| Crystal | Symmetry | System | observed | Theory | Remark | Result |
|---|---|---|---|---|---|---|
| Al7C7LaNaY | P3m1, no. 156 | - | - | r2SCAN | - | ρ_calc 3.87 g/cm³; decomposition energy (negative if stable) 57 meV atom⁻¹; crystal binding energy relative to isolated atoms 5.42 eV/atom; density of states at the Fermi level 0.09 per eV per atom |
| Os2Ga5Si (osmium gallium silicide) | C2/m, no. 12 | spin-unpolarized | - | r2SCAN | - | formation energy 0.01 eV/atom |
| Rh5IrSe8 | P2/m | (101) surface | - | r2SCAN | - | E_surf 0.33 J m-2 |
| PbSc2Se4 (lead scandium selenide) | Pnma, no. 62 | neutral Se vacancy defect | - | r2SCAN+rVV10 | - | M_tot(with vacancy) − M_tot(pristine) 0.00 μB |
| Li2CaZr2N4 (lithium calcium zirconium nitride) | R-3m, no. 166 | neutral N vacancy defect | - | r2SCAN | - | M_tot(with vacancy) − M_tot(pristine) 0.00 μB |
| CaUSb2 (calcium uranium antimonide) | R-3m, no. 166 | - | - | r2SCAN | - | G 27 GPa; E 68 GPa |
| C2NTl2Zr4 | P-3m1, no. 164 | - | - | r2SCAN | - | volume 16.7 Å³ per atom |
| bcc Ba | - | (1 0 0) slab | Ba (Im-3m): work function 2.5 eV (value at 0 K) | r2SCAN | - | WF 2.30 eV |
| B20 GeRu | - | - | - | r2SCAN | - | formation energy -0.26 eV/atom |
| O9Si4Sr | C2, no. 5 | - | - | a search for surface states (r2SCAN) | - | theoretical in-gap extent of occupied surface states above the bulk VBM 0.15 eV |
| BaAl3Si (barium aluminum silicide) | P4/mmm, no. 123 | - | - | r2SCAN | - | total magnetic moment per atom 0.00 μB per atom |
| Sc8In23MoS48 (scandium indium molybdenum sulfide) | R3, no. 146 | - | - | r2SCAN | the magnetic order is undecided | total magnetic moment per atom 0.04 μB per atom |